[DFT (r2SCAN)] Li3Ca2 (R-3m): shear modulus = 5 GPa, Young's modulus = 14 GPa
[DFT-PBEsol] HfZrC2 (P4/mmm), (110) surface: work function = 4.2 eV
[DFT (r2SCAN)] alpha-ThSi2-type lanthanum digermanide: density = 6.52 g/cm³, energy above competing phases = 16 meV/atom, cohesive energy = 4.64 eV/atom, states at Fermi level = 0.39 per eV per atom [measured: density 7.059 g/cm³ (α-ThSi2 type, pycnometric)]
[DFT (r2SCAN)] ZrPd4Au4 (I4/mmm): density = 14.52 g/cm³, energy above competing phases = -13 meV/atom, cohesive energy = 4.42 eV/atom, states at Fermi level = 0.21 per eV per atom
[DFT (r2SCAN)] tetragonal Nb1 W4 (I4/m): net moment = 0.0 μB per atom
[DFT (r2SCAN)] TiP-type zirconium monoarsenide(10-12) surface (P63/mmc): surface energy = 1.4 J/m²
[DFT (r2SCAN)] rhombohedral Ag3 In3 Zn1 (R-3): volume = 21 Å³ per atom
[DFT (r2SCAN)] orthorhombic Mn1 Rh6 Zn5 (Cmmm): mean energy of a set of vacancies = 1.54 eV